formula  space group  case  functional  remark  result
diamond-cubic elemental silicon  -  diffusion of the O_Si-Vac_Si complex, q=-1, unpaired electrons: 1  RPA+ on HSE06's orbitals  The program warned of excitonic_instability at the lowest form or on the highest hop, so an electronic state may not be the lowest; In HSE06 the form with 3 unpaired electrons is 0.09 eV lower, and its own barrier is 2.28 eV; The program warned of gap_may_close and lost_moment; this method missed its lab check  E_mig for diffusion in three dimensions 1.52 eV
rutile stannic oxide  -  Sn vacancy migration, q=-4  RPA+ on HSE06's orbitals  In 72 sites r2SCAN's value is 2.70 eV, so it may not be converged with the cell's size; r2SCAN's value in the smaller cell, where this and the later corrections are taken, differs from the larger cell's by 0.26 eV; not checked against measurements  migration barrier for a nearest-neighbor hop of 3.20 Å 2.46 eV
corundum aluminium oxide  -  migration of the H interstitial, q=+1  HSE06  -  barrier to long-range migration in three dimensions 0.87 eV
fcc platinum  -  diffusion of the Ge_Pt-Vac_Pt complex  r2SCAN  -  barrier to long-range migration in three dimensions 0.75 eV; highest saddle-point energy for solute jumps 0.13 eV; activation energy for diffusion 1.11 eV; vacancy formation energy (VFE) 0.58 eV; E_bind of the vacancy-impurity complex (attractive if > 0) 0.22 eV
α-quartz silicon dioxide  -  diffusion of the C_O-Vac_O complex, q=0, unpaired electrons: 2  HSE06  The r2SCAN search in the smaller supercell gave a path whose top lies 0.2 eV above this path's highest saddle in that same cell  barrier to long-range migration in three dimensions 4.45 eV
3C-carborundum  -  diffusion of the Ge_Si-Vac_Si complex, q=-1, unpaired electrons: 3  HSE06  If the spin changes on the way, to 1 unpaired electrons, the barrier in r2SCAN could be as low as 3.52 eV; If the spin changes on the way, to 1 unpaired electrons, the barrier in HSE06 could be as low as 3.47 eV  barrier to long-range migration in three dimensions 3.71 eV; highest saddle-point energy for solute jumps 3.46 eV
rhombohedral lanthanum aluminum oxide  -  migration of the Pd interstitial, q=0  HSE06  -  barrier to long-range migration in three dimensions 0.71 eV
SrTiO3  I4/mcm  S migration by the interstitial mechanism, tetragonal, charge +2  HSE06  -  barrier to long-range migration in three dimensions 1.11 eV